Calculated properties

r2SCAN+rVV10 predicts that C₉H₁₅F₃O₃ (space group P6₃) has a C 2p PDOS per atom integrated over occupied states of 2.7, a mean energy of the filled carbon 2p states measured from the valence band edge of -5.19 eV, a H 1s PDOS per atom integrated over occupied states of 0.8, a mean energy of the filled hydrogen 1s states measured from the valence band edge of -5.25 eV, an O 2p PDOS per atom integrated over occupied states of 4.5 and a mean energy of the filled oxygen 2p states measured from the valence band edge of -3.21 eV.
r2SCAN+rVV10 gives Rb₄Ce₃PrS₈ (space group R3̄m) a Rb 4p PDOS per atom integrated over occupied states of 6.0, a mean energy of the filled rubidium 4p states measured from the valence band edge of -11.79 eV, a Ce 5d PDOS per atom integrated over occupied states of 1.7, a Ce 4f PDOS per atom integrated over occupied states of 1.2, a mean energy of the filled cerium 4f states measured from the valence band edge of -0.31 eV and a Pr 5d PDOS per atom integrated over occupied states of 1.7.
r²SCAN predicts that Co2NbIn (space group P4/mmm) has a Co 3d PDOS per atom integrated over occupied states of 7.8, an occupied Co 3d band center relative to the Fermi level of -2.66 eV, a Nb 4d PDOS per atom integrated over occupied states of 4.3, an occupied Nb 4d band center relative to the Fermi level of -3.09 eV, an In 5s PDOS per atom integrated over occupied states of 1.1 and an occupied In 5s band center relative to the Fermi level of -6.79 eV.
r²SCAN predicts that Pd₂IrTe₄ (space group C2/m) has a Te 5p PDOS per atom integrated over occupied states of 4.1 and an occupied Te 5p band center relative to the Fermi level of -3.96 eV.
r²SCAN predicts that BaZrNb₂O₈ (space group P3̄m1) has a Ba 5p PDOS per atom integrated over occupied states of 6.0, a mean energy of the filled barium 5p states measured from the valence band edge of -10.27 eV, a Zr 4d PDOS per atom integrated over occupied states of 1.7, a mean energy of the filled zirconium 4d states measured from the valence band edge of -2.91 eV, a Nb 4d PDOS per atom integrated over occupied states of 2.7 and a mean energy of the filled niobium 4d states measured from the valence band edge of -2.66 eV.
r²SCAN predicts that Y₆CSe₃S₂ (space group C2/m) has an Y 4d PDOS per atom integrated over occupied states of 2.1, a C 2p PDOS per atom integrated over occupied states of 3.4, an occupied C 2p band center relative to the Fermi level of -2.65 eV, a Se 4p PDOS per atom integrated over occupied states of 4.7, an occupied Se 4p band center relative to the Fermi level of -4.67 eV and a S 3p PDOS per atom integrated over occupied states of 4.6.
r²SCAN gives YbFe₂P₂ (space group I4/mmm) an Yb 5d PDOS per atom integrated over occupied states of 2.2, an Yb 4f PDOS per atom integrated over occupied states of 13.7, an occupied Yb 4f band center relative to the Fermi level of -0.45 eV, a Fe 3d PDOS per atom integrated over occupied states of 7.1, an occupied Fe 3d band center relative to the Fermi level of -2.11 eV and a P 3p PDOS per atom integrated over occupied states of 3.5.
r2SCAN+U gives ZnNi2O4 (space group P1) a Zn 3d PDOS per atom integrated over occupied states of 9.9, a mean energy of the filled zinc 3d states measured from the valence band edge of -5.24 eV, a Ni 3d PDOS per atom integrated over occupied states of 8.1, a mean energy of the filled nickel 3d states measured from the valence band edge of -3.76 eV, an O 2p PDOS per atom integrated over occupied states of 5.1 and a mean energy of the filled oxygen 2p states measured from the valence band edge of -3.92 eV.
r²SCAN predicts that Ag4SeS (space group P4mm) has an Ag 4d PDOS per atom integrated over occupied states of 9.8, a mean energy of the filled silver 4d states measured from the valence band edge of -3.92 eV, a Se 4p PDOS per atom integrated over occupied states of 4.8, a mean energy of the filled selenium 4p states measured from the valence band edge of -2.98 eV, a S 3p PDOS per atom integrated over occupied states of 4.9 and a mean energy of the filled sulfur 3p states measured from the valence band edge of -3.13 eV.
r2SCAN+rVV10 predicts that Bi₄InSe₇ (space group P3̄m1) has a Se 4p PDOS per atom integrated over occupied states of 4.5 and an occupied Se 4p band center relative to the Fermi level of -3.32 eV.
r2SCAN+U predicts that AcMnTeO6 (space group Cc) has a Te 5s PDOS per atom integrated over occupied states of 0.7, a mean energy of the filled tellurium 5s states measured from the valence band edge of -10.21 eV, a Te 5p PDOS per atom integrated over occupied states of 1.2, a mean energy of the filled tellurium 5p states measured from the valence band edge of -6.47 eV, an O 2p PDOS per atom integrated over occupied states of 4.9 and a mean energy of the filled oxygen 2p states measured from the valence band edge of -3.59 eV.
r²SCAN predicts that Cu₅Ag (space group Cmmm) has a Cu 3d PDOS per atom integrated over occupied states of 9.8, an occupied Cu 3d band center relative to the Fermi level of -2.88 eV, an Ag 4d PDOS per atom integrated over occupied states of 9.8 and an occupied Ag 4d band center relative to the Fermi level of -5.47 eV.
r2SCAN+rVV10 gives ZnBr₂ (space group I4₁/acd) a Zn 3d PDOS per atom integrated over occupied states of 10, a mean energy of the filled zinc 3d states measured from the valence band edge of -5.54 eV, a Br 4p PDOS per atom integrated over occupied states of 5.6 and a mean energy of the filled bromine 4p states measured from the valence band edge of -1.61 eV.
r²SCAN predicts that La₂Mo₂O₉ (space group P1) has a La 5d PDOS per atom integrated over occupied states of 1.0, a mean energy of the filled lanthanum 5d states measured from the valence band edge of -2.88 eV, a La 4f PDOS per atom integrated over occupied states of 0.2, a mean energy of the filled lanthanum 4f states measured from the valence band edge of -1.78 eV, a Mo 4d PDOS per atom integrated over occupied states of 3.4 and a mean energy of the filled molybdenum 4d states measured from the valence band edge of -4.16 eV.
r2SCAN+rVV10 predicts that Y₈PtTe₄Se₃ (space group R3̄m) has a Te 5p PDOS per atom integrated over occupied states of 4.6, an occupied Te 5p band center relative to the Fermi level of -4.18 eV, a Se 4p PDOS per atom integrated over occupied states of 4.6 and an occupied Se 4p band center relative to the Fermi level of -5.05 eV.
r2SCAN+rVV10 predicts that Rb₁₀Te₄S (space group I4/m) has a Rb 4p PDOS per atom integrated over occupied states of 6.0, a mean energy of the filled rubidium 4p states measured from the valence band edge of -10.85 eV, a Te 5s PDOS per atom integrated over occupied states of 1.8, a mean energy of the filled tellurium 5s states measured from the valence band edge of -8.59 eV, a Te 5p PDOS per atom integrated over occupied states of 5.4 and a mean energy of the filled tellurium 5p states measured from the valence band edge of -0.24 eV.
r2SCAN+U predicts that Mn₁₅CrO₃₂ (space group C2/m) has a Mn 3d PDOS per atom integrated over occupied states of 4.8, a mean energy of the filled manganese 3d states measured from the valence band edge of -3.96 eV, a Cr 3d PDOS per atom integrated over occupied states of 3.9, a mean energy of the filled chromium 3d states measured from the valence band edge of -2.76 eV, an O 2p PDOS per atom integrated over occupied states of 4.8 and a mean energy of the filled oxygen 2p states measured from the valence band edge of -2.94 eV.
r2SCAN+rVV10 predicts that C12H36AgBiI12N4 (space group P-1) has an I 5p PDOS per atom integrated over occupied states of 5.3 and a mean energy of the filled iodine 5p states measured from the valence band edge of -1.66 eV.
r²SCAN predicts that LaYCo₂Ga₂ (space group P3̄m1) has a Co 3d PDOS per atom integrated over occupied states of 7.8, an occupied Co 3d band center relative to the Fermi level of -1.94 eV, a Ga 4s PDOS per atom integrated over occupied states of 1.2, an occupied Ga 4s band center relative to the Fermi level of -6.47 eV, a Ga 4p PDOS per atom integrated over occupied states of 2.4 and an occupied Ga 4p band center relative to the Fermi level of -2.05 eV.
r2SCAN+U gives GdVO₃ (space group Pc) a Gd 5d PDOS per atom integrated over occupied states of 1.1, a mean energy of the filled gadolinium 5d states measured from the valence band edge of -5.07 eV, a Gd 4f PDOS per atom integrated over occupied states of 7.1, a mean energy of the filled gadolinium 4f states measured from the valence band edge of -5.59 eV, a V 3d PDOS per atom integrated over occupied states of 3.1 and a mean energy of the filled vanadium 3d states measured from the valence band edge of -2.92 eV.
r²SCAN gives Pd₂CuAs (space group Fm3̄m) an As 4p PDOS per atom integrated over occupied states of 3.5 and an occupied As 4p band center relative to the Fermi level of -4.74 eV.
r²SCAN gives AlSnIrO₆ (space group P3̄1c) an Ir 5d PDOS per atom integrated over occupied states of 6.4, a mean energy of the filled iridium 5d states measured from the valence band edge of -4.21 eV, an O 2p PDOS per atom integrated over occupied states of 5.0 and a mean energy of the filled oxygen 2p states measured from the valence band edge of -4.18 eV.
r²SCAN predicts that La₄O₄(PO₄)Cl (space group Pmn2₁) has an O 2p PDOS per atom integrated over occupied states of 4.8, a mean energy of the filled oxygen 2p states measured from the valence band edge of -1.75 eV, a Cl 3p PDOS per atom integrated over occupied states of 5.5 and a mean energy of the filled chlorine 3p states measured from the valence band edge of -1.55 eV.
r²SCAN predicts that Ac₂CdZrO₆ (space group P2₁/c) has a Cd 4d PDOS per atom integrated over occupied states of 9.9, a mean energy of the filled cadmium 4d states measured from the valence band edge of -6.34 eV, an Ac 6d PDOS per atom integrated over occupied states of 1.1, a mean energy of the filled actinium 6d states measured from the valence band edge of -2.34 eV, an Ac 5f PDOS per atom integrated over occupied states of 0.4 and a mean energy of the filled actinium 5f states measured from the valence band edge of -1.82 eV.